Computed values

Q: What does HSE06 give for gold on the copper site in AgCuF6 (silver copper fluoride) (space group No. 148) (sublattice concentration 1/4)?
A: The theoretical largest eigenvalue gap in the neighborhood of the Fermi level is 0.931 eV, the theoretical HOMO-LUMO gap is 0.000 eV, the net spin magnetic moment per cell is 2 μ_B and the max. atomic spin moment m_s is 1.129 μ_B.

Task: estimate the DD-RSH-CAM result for Sr4CaTe5 (strontium calcium telluride) (space group No. 139).
Answer: theoretical largest eigenvalue gap in the neighborhood of the Fermi level 2.836 eV and theoretical HOMO-LUMO gap 2.836 eV